DFT results

gallium arsenide–Hg0.125Zn0.875S0.6875Se0.3125 heterointerface grown on GaAs(110) by HSE06 + SOC => valence band offset ΔE_v (positive if lower in the second layer) 1.039 eV, calculated E_g(first layer) 1.304 eV, calculated E_g(second layer) 2.153 eV
Fd-3m Si(111) on Fd-3m C(111) by r²SCAN+rVV10 => d_min (film–substrate) 1.95 Å
amorphous Zr0.8Hf0.2O2 on InAs by r²SCAN with hybrid band edges (remark: a learned potential made the glass; this method failed its lab check) => electron tunneling barrier 2.753 eV, hole tunneling barrier 2.535 eV
Bi2Te2Se(0001)/cubic lanthanum aluminate (110) by r²SCAN+rVV10 with HSE06 band edges => valence band offset ΔE_v (positive if lower in the substrate) 2.02 eV
silicon disulfide (100)/magnesium fluoride (101) by r²SCAN+rVV10 with HSE06 band edges => valence band offset ΔE_v (positive if lower in the substrate) 3.31 eV, conduction band offset ΔE_c (positive if lower in the substrate) -2.44 eV
nickel arsenide (10-10)/indium phosphide (110) contact by r²SCAN+rVV10 with HSE06 band edges (remark: this method failed a lab check: a barrier's change between two metals on one substrate) => Schottky barrier Φ_n 0.39 eV, Schottky barrier Φ_p 0.99 eV
palladium(001) on lanthanum oxyorthosilicate (−101) by r²SCAN+rVV10 => interface distance d_int 1.70 Å
rhenium(0001) on strontium hafnate (001) by r²SCAN+rVV10 => interface distance d_int 1.62 Å
monolayer platinum ditelluride stacked on monolayer HfSeS by r²SCAN+rVV10 with HSE06 band edges (remark: unreliable, as it has next to no gap; this method failed a lab check: barrier for holes) => valence band offset ΔE_v (positive if lower in the top layer) -1.408 eV
film of Cu2ZnSiTe4(103) on BaAu2P4(111) by r²SCAN+rVV10 => work of separation 0.87 J/m², d_min (film–substrate) 2.25 Å, interfacial dipole 0.71 eV
HfH2 on AlP(110) by r²SCAN with HSE06 band edges (remark: this method failed its lab check) => Schottky barrier Φ_n 0.53 eV, Schottky barrier Φ_p 1.73 eV
TiCr2 on gallium nitride (000-1) by r²SCAN with HSE06 band edges (remark: this method failed its lab check) => Schottky barrier Φ_n 0.94 eV, Schottky barrier Φ_p 2.21 eV
VTc(110)/calcium orthostannate (010) contact by r²SCAN+rVV10 with HSE06 band edges (remark: this method failed a lab check: a barrier's change between two metals on one substrate) => Schottky barrier Φ_n 0.48 eV, Schottky barrier Φ_p 4.00 eV
silica covered by AgGa by r2SCAN (remark: a learned potential made the glass) => effective workfunction Φ_eff 4.102 eV, separated-electrode WF 4.287 eV, work per unit area to separate the interface without relaxation 0.064 J/m²
film of thorium monotelluride (110) on yttrium fluoride (010) by r²SCAN+rVV10 => d_min (film–substrate) 2.25 Å, interfacial dipole 0.18 eV
AlInAs2(100) [zincblende (110)]/RbLuSe2(10-14) by r²SCAN+rVV10 with HSE06 band edges => valence band offset ΔE_v (positive if lower in the substrate) 0.50 eV, conduction band offset ΔE_c (positive if lower in the substrate) -0.75 eV
hafnium monosilicide (001)/silica(100) [P4_12_12] contact by r²SCAN+rVV10 with HSE06 band edges (remark: this method failed a lab check: a barrier's change between two metals on one substrate) => Schottky barrier Φ_n 3.19 eV, Schottky barrier Φ_p 4.36 eV
disilicon dinitride oxide (110)/iridium trifluoride (01-12) by r²SCAN+rVV10 with HSE06 band edges => valence band offset ΔE_v (positive if lower in the substrate) -0.84 eV, conduction band offset ΔE_c (positive if lower in the substrate) 2.58 eV
Sn_Si at the Sc3Si5(11-20)/Si(001) interface, 1.12×10¹⁴ per cm² by HSE06 (remark: an idealized interface; the same calculation in r2SCAN failed its lab check) => segregation energy relative to bulk silicon -0.64 eV, dopant energy at the interface relative to that in bulk Sc3Si5 -0.49 eV, energy to move the dopant from the silicon interior to the Sc3Si5 interior -0.15 eV, change in electron barrier height upon doping 0.08 eV
disilicon dinitride oxide (110)/dysprosium chloride (010) by r²SCAN+rVV10 with HSE06 band edges (remark: 4f levels left out) => valence band offset ΔE_v (positive if lower in the substrate) 1.48 eV, conduction band offset ΔE_c (positive if lower in the substrate) 3.34 eV
film of magnesium stannide (111) on zinc hexafluorostannate (01-12) by r²SCAN+rVV10 => work of separation 1.07 J/m², d_min (film–substrate) 1.83 Å, interfacial dipole -2.65 eV
Nb3Sb on c-BN(001) by r2SCAN => specific interfacial energy 3.78 J/m²
NaInS2(10-14)/AlInN2(010) [wurtzite (10-10)] by r²SCAN+rVV10 with HSE06 band edges => valence band offset ΔE_v (positive if lower in the substrate) -0.37 eV, conduction band offset ΔE_c (positive if lower in the substrate) -0.08 eV
film of cubic cadmium sulfide (110) on barium indate (100) by r²SCAN+rVV10 => d_min (film–substrate) 2.09 Å, interfacial dipole 0.43 eV
copper(001) on aluminum fluoride (01−12) by r²SCAN+rVV10 (remark: this method failed a lab check: a work of adhesion's change between two substrates) => work of separation 0.41 J/m², work of adhesion (lesser of the work of separation and twice the metal surface energy) 0.41 J/m², Young's contact angle 143 °
film of niobium phosphide (103) on Bi2Te2Se(0001) by r²SCAN+rVV10 (remark: this method failed a lab check: work of separation) => work of separation 0.49 J/m²
nickel monoaluminide (110)/strontium stannate (001) contact by r²SCAN+rVV10 with HSE06 band edges (remark: this method failed a lab check: a barrier's change between two metals on one substrate) => Schottky barrier Φ_n -0.23 eV, Schottky barrier Φ_p 3.81 eV
ruthenium diboride on AlGaAs2(110) by r²SCAN with HSE06 band edges (remark: this method failed its lab check) => Schottky barrier Φ_n 0.84 eV, Schottky barrier Φ_p 0.90 eV
LiTa3O8(010)/aluminum nitride (10-10) by r²SCAN+rVV10 with HSE06 band edges => valence band offset ΔE_v (positive if lower in the substrate) -2.26 eV, conduction band offset ΔE_c (positive if lower in the substrate) -3.00 eV
silicon with a B0.9P0.1O1.6 overlayer by dielectric-dependent PBE0 (remark: a learned potential made the glass; this method failed its lab check) => calculated forbidden gap width of the dielectric 10.512 eV
In0.375Ga0.625As0.875P0.125–gallium arsenide heterointerface grown on GaAs(110) by HSE06 + SOC => conduction band offset ΔE_c (positive if lower in the first layer) 0.170 eV, valence band offset ΔE_v (positive if lower in the second layer) 0.134 eV, calculated E_g(first layer) 1.001 eV, calculated E_g(second layer) 1.304 eV
magnesium ditelluride (100)/cadmium oxide (100) by r²SCAN+rVV10 with HSE06 band edges => valence band offset ΔE_v (positive if lower in the substrate) 1.22 eV, conduction band offset ΔE_c (positive if lower in the substrate) 2.08 eV